DFT results

formula; space group; method; remark; highest-frequency Γ mode without LO–TO splitting [cm-1]
tetragonal GeSb2S4; I-4m2, tetragonal; PET-OMAD-S (machine-learned potential); without LO-TO splitting; 227